Computed values

At the PBE+D3(BJ) level, IrTe2 (P-3m1) shows a formation energy of -0.26 eV per atom.
According to PBE+D3, AgCuHgI4 (P222) has a formation energy of -0.45 eV per atom.
According to r2SCAN+rVV10, TaTiSi2 (P4/mmm) has a formation energy of -0.28 eV per atom.
At the r2SCAN level, CuVCl2F (P2/m) (remark: not the ground state) shows a formation energy of -1.45 eV per atom.